Calculated properties

Formula  Case  Theory  Remark  Result
a-HfO2 with 6.7 OH/nm²  reaction O-H* + TaCl5 → O-TaCl4* + HCl (first ligand exchange), surface cell area 1.19 nm²  RPBE//r2SCAN+rVV10  not checked against measurements; one patch of a glass that a learned potential made  E(separated products) − E(separated reactants) -0.79 eV; energy of the separated products relative to the separated reactants, at the best site found -0.75 eV; E(adsorbed products) − E(separated reactants), before desorption -0.58 eV; desorption energy of the gas-phase product -0.21 eV
amorphous GeO2  one HF molecule, at one cell's bottleneck, in a ring of 9 Ge and 9 O atoms, centred 2.43 Å from the nearest atom of the undisturbed glass, closest contact H to O 1.75 Å  PBE0-D3(BJ) on r2SCAN+rVV10 geometries  not checked against measurements; a learned potential made the glass  gas permeation barrier, taken as the maximum insertion energy along the easiest path through the glass with respect to the free gas -0.06 eV; energy barrier for diffusion along the easiest path through the glass (highest point minus lowest-energy site) 0.40 eV
sphalerite zinc telluride  substitutional potassium on the zinc site  HSE06  a charge may not be stable; not checked against measurements  300 K emission peak width (FWHM) for capture of a CBM electron by the 0 charge state 0.41 eV
reactant complex of the gas-phase ligand exchange TiCpCl3 + Al(CH3)3 → Ti(CH3)Cl3 + Al(CH3)2Cp  spin multiplicity 1  ωB97X-D3(BJ)  -  entropy change from the isolated reactants at 298 K and 1 bar -187.5 J/(mol K); length of the extra chlorine-aluminum bond connecting the two reaction partners 2.56 angstrom; Mayer bond order (MBO) of the additional Cl–Al bond linking the reactants 0.30; sum of Hirshfeld atomic charges Σq over the fragment from reactant 1 0.25 e
amorphous In-Ga oxide (In:Ga = 1:2)  Ga atom (bonded to 4 O; 2.77 Å from the defect) at an O vacancy with one H 2.3 Å away (charge -1; as H on metal; the missing O was bonded to 1 In and 3 Ga; the metals nearest to the vacant site are Ga at 1.6 Å, Ga at 1.7 Å, Ga at 2.3 Å, In at 2.7 Å and Ga at 3.3 Å)  HSE06 on r2SCAN geometries  such values missed their lab check; a learned potential made the glass; metals trap two of the electrons, and in HSE06 such forms are almost never as stable as charge +1  quadrupole interaction constant C_Q of the ⁷¹Ga nucleus -17.2 MHz
vitreous GeSe2  one CH4 molecule, static structure, most stable location in one simulation box, center-to-nearest-atom distance in undisturbed glass: 3.61 Å, shortest contact: H···Se 3.09 Å  r2SCAN+rVV10  a learned potential made the glass  rigid-host harmonic ω_max of the guest 3130 cm-1; guest harm. vib. freq. (2nd highest, glass fixed) 3120 cm-1; 3rd highest harmonic frequency of the guest (host atoms fixed) 3120 cm-1; 4th highest harmonic frequency of the guest (host atoms fixed) 2990 cm-1; 5th highest harmonic frequency of the guest (host atoms fixed) 1530 cm-1; 6th highest harmonic frequency of the guest (host atoms fixed) 1530 cm-1
the reaction Cu(acac)2* → Cu(acac)* + acac* on Al-terminated θ-CuAl2(001) precovered with 1.1 acac per nm²  1.83 nm² cell, acac: acetylacetonate  optB88-vdW//rev-vdW-DF2  the same calculation in rev-vdW-DF2 missed its lab check on clean surfaces' barriers; it may split as it lands; the saddle has no imaginary mode on a rigid slab  activation energy from the adsorbed reactant 0.08 eV
Si(100)-(2×1), with one OH and one H on each dimer, and every OH on the same side of the row  P atom (in Cl2P; bonded to 2 Cl, and to Si of the surface) of reacted PCl3 (split into Cl2P (on Si) and Cl (on Si)), coverage 0.85 per nm²  HSE06 ΔSCF on r2SCAN+rVV10 geometries  its lab check passed, but had no case like this; the surface is metastable, as it has a lower form; other products may be lower; less sure, as electrons probably drifted into a level that the hole pulls down  P 2p3/2 BE (vs. E_vac of the adsorbate-free surface, one-point calibration to experiment) 136.17 eV